Crystal & Symmetry & System & Functional & Remark & Result \\
\hline
LiBiHfPbO6 & F-43m & at 9 GPa & DFT-r2SCAN & - & theoretical lowest direct bandgap 1.548 eV \\
monoclinic SiGe2N4 & P21/m & +1% biaxial strain in the (001) plane & DFT (LDA) & - & average volume per atom 11.5 Å³ per atom \\
LuTiSi & P4/nmm & - & DFT-r2SCAN & without LO-TO splitting & highest Γ-point phonon frequency 309 cm-1 \\
Hf3SiO8 & Immm & -2.25% biaxial strain in the (100) plane, other dimensions held & DFT-PBEsol & - & theoretical band gap 2.77 eV \\
orthorhombic ordered Hf1.5Ti0.5N & Amm2 & +2.4% uniaxial strain along [001] & DFT-PBEsol & - & DOS near EF (about ±0.2 eV) 0.444 states/eV per atom; strain energy Es 7.918 meV/atom; uniaxial stress σ (positive in tension) 7.443 GPa \\
rhombohedral Mo2CSi & R-3m & - & DFT (LDA) & - & average volume per atom 12.5 Å³ per atom \\
orthorhombic HfZrTi2O8 (hafnium zirconium titanium oxide) & C222 & +3% uniaxial strain along [010] & DFT-PBE & doubtful & hole conductivity effective mass (directional harmonic mean) 3.466 m₀ \\
WMoS4 & - & sheet, on the lattice of WMoSe4 & DFT-PBE & - & average nearest-neighbor distance 2.444 Å; distance between the outermost atomic planes 3.049 Å; mean distance between the sulfur site and the 3 closest atoms 2.449 Å \\
HfNbO4 & I41/a & - & DFT-PBEsol & doubtful: it includes the strain energy of another functional's geometry & ΔHf -3.16 eV per atom \\
tetragonal GeInSbSe4 & I-4m2 & - & DFT-PBEsol & - & mass density 6.003 g cm⁻³; average nearest-neighbor distance 2.767 Å; a 5.613 Å; lattice parameter c 10.97 Å; mean distance between the indium site and the 6 closest atoms 2.786 Å \\
orthorhombic Ti-Mn-Al compound TiMnAl & Amm2 & - & DFT-PBE & - & ΔHf -0.29 eV per atom \\
Ge3Si5 & P3m1 & -1.5% biaxial strain in the (0001) plane, other dimensions held & DFT-HSE06 & - & theoretical lowest direct bandgap 1.506 eV \\